First-principles data

## SiSe glass
r²SCAN+rVV10 results
remark: a learned potential made the glass; its conductivities tend to be high
Cahill-Pohl minimum thermal conductivity at room temperature: 0.44 W/(m·K)
Cahill minimum lattice thermal conductivity κ_min at high temperature: 0.46 W/(m·K)
vL: 3.47 km/s
shear wave velocity: 2.01 km/s

## Zn-Al-O glass (cation ratio Zn:Al = 73:27)
r²SCAN+rVV10 results
remark: a learned potential made the glass
ρ: 4.70 g/cm³

## amorphous B55C28H17 at 2.052 g/cm³
r²SCAN+rVV10 results
remark: a learned potential made the glass; this method failed its lab check; its conductivities tend to be low
Allen–Feldman thermal conductivity κAF at T = 600 K: 1.77 W/(m·K)

## Al-Na-O glass (cation ratio Al:Na = 66:34)
r²SCAN with HSE06's shift results
remark: a learned potential made the glass
theoretical E_Tauc: 5.072 eV
index of refraction at 633 nm: 1.578

## amorphous Sb17Ge5Se46Te32
r²SCAN+rVV10 results
remark: a learned potential made the glass
ρ: 5.18 g/cm³

## non-crystalline tungsten-niobium-zirconium (76 at.% W, 18 at.% Nb and 6 at.% Zr)
r2SCAN results
remark: a learned potential made the glass
ρ: 15.574 g/cm³
average number of nearest neighbors per atom: 12.816
mean nearest-neighbour bond distance: 2.933 angstrom
formation energy E_f: 0.343 eV per atom

## amorphous C85H15 at 2.180 g/cm³
r²SCAN+rVV10 results
remark: a learned potential made the glass; this method failed its lab check; its conductivities tend to be low
Allen–Feldman thermal conductivity κAF at T = 100 K: 0.417 W/(m·K)
Allen–Feldman thermal conductivity κAF at T = 150 K: 0.739 W/(m·K)
Allen–Feldman thermal conductivity κAF at T = 200 K: 1.05 W/(m·K)
Allen–Feldman thermal conductivity κAF at T = 250 K: 1.33 W/(m·K)
Allen–Feldman thermal conductivity κAF at T = 400 K: 1.92 W/(m·K)
Allen–Feldman thermal conductivity κAF at T = 500 K: 2.16 W/(m·K)

## amorphous Ge49Si8Te29Se14
r²SCAN with HSE06's shift results
remark: a learned potential made the glass; this method failed a lab check: Tauc gap, between like materials
theoretical E_Tauc: 0.518 eV

## non-crystalline cobalt-tungsten-boron (70 at.% Co, 14 at.% W and 16 at.% B)
r2SCAN results
remark: a learned potential made the glass
ρ: 10.694 g/cm³
average number of nearest neighbors per atom: 12.145
mean nearest-neighbour bond distance: 2.474 angstrom
formation energy E_f: 0.117 eV per atom

## germanium-antimony-tellurium glass (7 at.% Ge, 27 at.% Sb and 66 at.% Te)
r²SCAN+rVV10 results
remark: a learned potential made the glass; this method failed its lab check; its conductivities tend to be low
Allen–Feldman thermal conductivity κAF at T = 600 K: 0.155 W/(m·K)

## amorphous Hf38Zr29La21Mg12 oxide
r²SCAN+rVV10 results
remark: a learned potential made the glass
ρ: 7.06 g/cm³

## non-crystalline iron-tungsten-cobalt-phosphorus (57 at.% Fe, 13 at.% W, 10 at.% Co and 20 at.% P)
r2SCAN results
remark: a learned potential made the glass; this method failed its lab check
κL(300 K): 0.65 W/(m·K)